1. GaAlInAs3 (#20): PET-OMAD-S (machine-learned potential) formation enthalpy -0.3 eV per atom
2. Al2Ga2GeO8 (#12): SevenNet-l3i5 (machine-learned potential) formation enthalpy -2.3 eV per atom
3. Ga3AlIn2Y2O12 (#146): r²SCAN (remark: doubtful: it includes the strain energy of another functional's geometry) formation enthalpy -2.5 eV per atom
4. In2Bi2As3Br3 (#8): PBE+D3 (remark: doubtful: it includes the strain energy of another functional's geometry) formation enthalpy -0.4 eV per atom
5. InAlGa2O6 (#8): SevenNet-l3i5 (machine-learned potential) formation enthalpy -2.0 eV per atom
6. Nb2WVO8 (Cmm2): r²SCAN (remark: not the ground state) formation enthalpy -2.6 eV per atom
7. AlInO3 (#155): LDA formation enthalpy -2.5 eV per atom
8. Pd3Ti2 (#63): r²SCAN (remark: doubtful: it includes the strain energy of another functional's geometry) formation enthalpy -0.6 eV per atom